Simulation summary

[rev-vdW-DF2] reaction Cu(CH3N(CH3)CH2C(CH3)O)* → Cu* + CH3N(CH3)CH2C(CH3)O* on Al/Cu-terminated θ-CuAl2(101) (remark: this method missed its lab check; the saddle has no imaginary mode on a rigid slab; the barrier may be too low, as DFT didn't follow the whole path; an earlier saddle may be higher): ETS − EIS, with the adsorbed reactant as initial state = 0.48 eV
[r2SCAN on r2SCAN+rVV10 geometries] bare zinc-blende ZnS(110), intact adsorbed SiMe3(NMe2), adsorbed at a surface density of 0.82 × 10¹⁴ per cm²: ΔE_vac (adsorbate-covered minus adsorbate-free surface) = -1.03 eV
[r2SCAN on r2SCAN+rVV10 geometries] hydroxylated anatase TiO2(001) surface (4.7 terminal OH/nm²), O atom (in C2H3O2; bonded to C, and to Ti of the surface) of the adsorbed product of the step OH* + AcOH → OAc* + H2O, adsorbed at a surface density of 0.78 × 10¹⁴ per cm² (remark: the real surface's full reconstruction is left out; the product may have lower forms): net Bader charge of the oxygen atom in the ground state = -1.20 e, Bader charge of O with the core hole (hole charge included) = -0.72 e, Bader electrons gained by the adsorbate upon core-hole creation (overestimates the charge transfer) = 0.29
[DFT (r2SCAN)] hexagonal VSi2 (#180), C40-type, [10-10] tensile loading, transverse and shear stresses relaxed: length of the most stretched V–Si bond at 12.5% tensile strain = 3.065 angstrom, length of the most stretched V–Si bond at 15% tensile strain = 3.165 angstrom, length of the most stretched V–Si bond at 17.5% tensile strain = 3.268 angstrom, length of the most stretched V–Si bond at 20% tensile strain = 3.391 angstrom
[DFT (PBEsol)] hydroxylated monoclinic HfO2(-111), with 2.3 terminal OH and 2.3 bridging OH per nm², band of the antisymmetric Hf-O stretch of OH bonded to two Hf (mixed with the Hf-F stretch of F bonded to Hf and W; one mode per cell) at the reacting site after the step O-H* + WF6 → O-WF5* + HF, 1.3 nm² cell (remark: not checked against measurements; other bonds also changed, which the equation doesn't show; the product may have lower forms; less sure, as it couples to atoms that were held): IR intensity per cell with the field normal to the surface = 6.4 km/mol
[harmonic transition-state theory on optB88-vdW//rev-vdW-DF2] H2O2(ads) → OOH(ads) + H(ads) on Mo(110) at a N(CH3)2 precoverage of 4.5 nm⁻², lateral cell area: 1.12 nm² (remark: the same calculation in rev-vdW-DF2 missed its lab check on clean surfaces' barriers; the path may rise further; only an estimate, as no saddle converged; further bonds break past the saddle): log10 k_fwd (s⁻¹) at 200 °C = 11.5, log10 k_fwd (s⁻¹) at 300 °C = 11.6, log10 k_fwd (s⁻¹) at 400 °C = 11.7, common logarithm of the rate constant of the back reaction in s⁻¹ per site, at 300 °C and unit coverages = 9.7, log10 of the unblocked reaction probability per gas-surface encounter at 300 °C (no blocking by the layer) = -0.7
[hybrid DFT (HSE06)] corundum (Al2O3), C_O-La_Al associate, charge +1, spin 1/2, about C1 symmetry, nucleus: O with 4 Al at 1.83 to 1.97 Å, 2.6 Å from the atom with the most spin (remark: this charge is never the stable one): ¹⁷O isotropic hyperfine coupling constant = -24.2 MHz, ¹⁷O anisotropic HFCC A_aniso (A∥ = A_iso + 2A_aniso) = -7.02 MHz, quadrupolar coupling constant χ of oxygen-17 = 2.53 MHz, asymmetry of the EFG tensor = 0.89, N↑ − N↓ in the atom's Voronoi cell = 0.043 electrons, l = 0 projected spin population in the atom's PAW sphere = 0.003 electrons
[B3LYP-D4/C-PCM with no outer waters] [Al(C3H2O4)3]3- in aqueous media, octahedral, singlet, ligand bound by 6 carboxyl O; ligand, in any protonation state: malonate: length of the shortest bond between Al and a carboxyl O of the ligand = 1.893 angstrom, greatest interatomic distance between aluminum and a carboxyl oxygen bonded to it = 1.898 angstrom